HSE06, with a core hole and no reference run on La3BiO7 in Cmcm, #63 finished: average O 1s binding energy (HSE06, core hole) = 526.28 eV
HSE06, with a core hole and no reference run on Sr3Al2O6 in R-3m, #166, element: O finished: average O 1s binding energy (HSE06, core hole) = 526.77 eV
HSE06, with a core hole and no reference run on InNb3O9 in Pmc2_1, #26 finished: average O 1s binding energy (HSE06, core hole) = 526.32 eV